DFT results

crystal	space group	case	functional	remark	result
polar orthorhombic HfO2	#29	C–N defect pair (C_O–N_O), charge 0, at a 4-fold site of O, C1 symmetry, local vibrational mode: the only one, mainly a stretch of N-C	r2SCAN	its lab check passed, but had no case like this	vibrational frequency in the harmonic approximation 979 cm-1; harmonic vibrational frequency with the defect's ¹⁴N replaced by ¹⁵N 966 cm-1; harmonic frequency with ¹³C substituted for ¹²C at the defect C atom 958 cm-1
amorphous InGaZnO4 with 6.9 OH per nm²	-	band of the twist of CH2 bonded to C and N (mixed with the wag of CH2 bonded to C and N; the higher in wavenumber of 2 such; one mode per cell) at the reacting site before the step O-SiH2(NEt2)* + H2O → O-SiH2(OH)* + HNEt2 (earlier: SiH2(NEt2)2 binds at O-H and loses NEt2 as HNEt2), 1.2 nm² cell	r2SCAN+rVV10	such values missed their lab check in r2SCAN+rVV10; one small patch, and a learned potential made the glass	vibrational frequency in the harmonic approximation 1359 cm-1
GaP	-	vacancy–H defect pair (v_Ga–H_i), charge -2, C3v symmetry, local vibrational mode: the highest of 3, mainly a stretch of P-H	PBEsol at r2SCAN's lattice	-	harmonic vibrational frequency (64-site supercell, single k-point) 2175 cm-1
hydroxylated α-cristobalite SiO2(101) (single silanols, 4.9 OH/nm²)	-	band of the torsion of OH bonded to Si (the 2nd highest in wavenumber of 3 such; one mode per cell) at the reacting site after the step Si-O-H* + HfCl4 → Si-O-HfCl3* + HCl (earlier: SiCl4 binds at O-H and loses Cl as HCl, then H2O replaces the grafted group's Cl with OH, releasing HCl (three times)), slab model with a cell area of 1.6 nm²	rev-vdW-DF2	such values missed their lab check in r2SCAN+rVV10; the product may have lower forms; less sure, as it couples to atoms that were held	vibrational frequency in the harmonic approximation 582 cm-1
α-quartz GeO2	P3121	Al on Ge's site next to interstitial H, charge 0, C1 symmetry, local vibrational mode: the 3rd highest of 6, in a phonon gap	PBEsol at r2SCAN's lattice	its lab check passed, but had no case like this	vibrational frequency in the harmonic approximation 692 cm-1
H/Si(001)-(2×1) (fully covered apart from the reacting sites)	-	band of the Ge-B stretch of BH2 bonded to Ge and Si (mixed with the wag of BH2 bonded to Ge and Si; bend of SiH bonded to B and two Si; the higher in wavenumber of 2 such; one mode per cell) at the reacting site after the step BH3(g) → BH2* + H* (at the two atoms of one dimer (bare Si and bare Ge)), slab model with a cell area of 2.4 nm²	rev-vdW-DF2	other bonds also changed, which the equation doesn't show; the product may have lower forms	vibrational frequency in the harmonic approximation 587 cm-1
hexagonal La2O3	-	F–N defect pair (F_O–N_O), charge 0, at a 6-fold site of O and a 4-fold site of O, Cs symmetry, local vibrational mode: the only one	PBEsol at r2SCAN's lattice	its lab check passed, but had no case like this; may lie within the host's longitudinal optical band	vibrational frequency in the harmonic approximation 548 cm-1
β-Si3N4(0001) with 6.0 NH2/nm² and 6.0 NH/nm²	-	band of the symmetric N-H stretch of weakly hydrogen-bonded NH2 bonded to Si (5 modes per cell) at the reacting site after the step N-H* + MoF6 → N-MoF5* + HF, slab model with a cell area of 1.5 nm²	PBEsol	such values missed their lab check in r2SCAN+rVV10; other bonds also changed, which the equation doesn't show; the product may have lower forms	intensity-weighted mean harmonic frequency 3406 cm-1
hydroxylated α-Al2O3(0001) (15.3 bridging OH/nm²)	-	band of the bend of OH bonded to two Al and Ru (the 2nd highest in wavenumber of 3 such; one mode per cell) at the reacting site after the step O-H* + RuCp2 → O-Ru(C5H5)* + CpH, slab model with a cell area of 1.4 nm²	r2SCAN+rVV10	such values missed their lab check in r2SCAN+rVV10; the product may have lower forms	vibrational frequency in the harmonic approximation 1036 cm-1; harmonic wavenumber after deuteration (H → D) 770 cm-1
bare p(2x2) Ge(100) slab with buckled Ge–Ge dimers	-	band of the C-C stretch of CH3 bonded to C (mixed with the rock of CH3 bonded to N; the highest in wavenumber of 3 such; one mode per cell) at the reacting site after the step Hf(NEtMe)4 → Hf(NEtMe)3* + NEtMe*, slab model with a cell area of 1.3 nm²	rev-vdW-DF2	the product may have lower forms	vibrational frequency in the harmonic approximation 1076 cm-1
adsorbate-free rutile SnO2(110)	-	band of the Mo-O stretch of O bonded to Mo (one mode per cell) at the reacting site after the step MoO2Cl2 → MoO2Cl* + Cl*, slab model with a cell area of 1.3 nm²	PBEsol	such values missed their lab check in r2SCAN+rVV10; the product may have lower forms	vibrational frequency in the harmonic approximation 1025 cm-1
GaN	-	Mn–P defect pair (Mn_Ga–P_N), charge +1, Cs but nearly C3v symmetry, local vibrational mode: the 3rd highest of 3, in a phonon gap	HSE06 at r2SCAN's lattice	its lab check passed, but had no case like this	vibrational frequency in the harmonic approximation 433 cm-1